S-substitutional H in freestanding ML 1T-HfS2; HSE06 hybrid DFT (remark: a shallow level, mostly set by the cell's size; depends on the cell's size; such values missed their lab check); transition level above valence band (+1/0) 1.91 eV; transition level below conduction band (+1/0) 0.27 eV; transition level relative to the vacuum level (+1/0) -5.15 eV
Nb_Mo–H_ad complex in free-standing monolayer 2H-MoS2; r2SCAN+rVV10+SOC (remark: the same atoms are lower as another defect; such values missed their lab check); transition level above valence band (0/-1) 1.96 eV; transition level below conduction band (0/-1) -0.23 eV; transition level relative to the vacuum level (0/-1) -4.17 eV
trigonal lithium niobate, Mg interstitial defect; HSE06 hybrid DFT (remark: a lower state may be missing; the host's gap is unsure; the guest may have taken a host atom's site; this method missed its lab check); transition level above valence band (+2/+1) 4.60 eV; transition level below conduction band (+2/+1) 0.63 eV
HZO (Cmmm, no. 65), Ti atom occupying a Zr lattice site; DD-RSH-CAM (remark: less sure for a partly filled d or f shell; this method missed its lab check); transition level above valence band (+1/0) 1.47 eV; transition level below conduction band (+1/0) 4.98 eV; transition level above valence band (0/-1) 4.02 eV; transition level below conduction band (0/-1) 2.43 eV
S-substitutional F in freestanding ML 1T-SnS2; r2SCAN+rVV10+SOC (remark: depends on the cell's size; a carrier spreads over the cell; such values missed their lab check); transition level above valence band (+1/0) 1.55 eV; transition level below conduction band (+1/0) 0.41 eV; transition level relative to the vacuum level (+1/0) -5.56 eV
wurtzite beryllium oxide, Ru interstitial defect; HSE06 hybrid DFT (remark: a lower state may be missing; less sure for a partly filled d or f shell; the host's gap may be too narrow; this method missed its lab check); transition level above valence band (0/-1) 6.34 eV; transition level below conduction band (0/-1) 3.22 eV; transition level above valence band (-1/-2) 7.00 eV; transition level below conduction band (-1/-2) 2.56 eV; transition level above valence band (-2/-4) 8.43 eV; transition level below conduction band (-2/-4) 1.14 eV
hexagonal gallium nitride, Fe atom occupying a Ga lattice site; HSE06 hybrid DFT (remark: less sure for a partly filled d or f shell; a charge may not be stable; the host's gap may be too narrow; this method missed its lab check); transition level above valence band (+1/0) 0.02 eV; transition level below conduction band (+1/0) 3.20 eV
beta-silicon nitride, O interstitial defect paired with an Al atom occupying a Si lattice site, minimum-energy configuration at every charge state; HSE06 hybrid DFT (remark: not checked against measurements); transition level above valence band (0/-1) 0.71 eV; pressure coefficient of the transition level's height above the valence band (0/-1) -1 meV/GPa; pressure coefficient of the transition level's depth below the conduction band (0/-1) 15 meV/GPa
2H-WS2 (P63/mmc), F on S's site; r2SCAN+rVV10 with HSE06 band edges (remark: this method missed its lab check); transition level above valence band (+1/0) 0.78 eV; transition level below conduction band (+1/0) 0.80 eV; transition level above valence band (0/-1) 1.34 eV; transition level below conduction band (0/-1) 0.24 eV
Ni interstitial in carbon-doped oxide (SiCOH) with CH3:Si = 2:3, energetically preferred site of each cell, arithmetic mean over cells; r2SCAN meta-GGA (remark: not checked against measurements; the glass is a bond-switching model); transition level above valence band (+2/+1) 1.12 eV; transition level above valence band (+1/0) 3.37 eV; transition level above valence band (0/-1) 5.19 eV
disilicon dinitride oxide (Cmc21, no. 36), Ru interstitial defect; DD-RSH-CAM (remark: a lower state may be missing; less sure for a partly filled d or f shell; the carriers may be the host's own; a charge may not be stable; the host's gap may be too wide; this method missed its lab check); transition level above valence band (-2/-3) 7.61 eV; transition level below conduction band (-2/-3) 0.50 eV
beta-gallium oxide (C2/m, no. 12), Si atom occupying an O lattice site, Wyckoff position 4i, 3-fold coordinated by Ga, average bond length 1.87 Å; r2SCAN with HSE06 band edges (remark: the host's gap may be too narrow); transition level above valence band (+2/0) 3.30 eV; transition level below conduction band (+2/0) 0.90 eV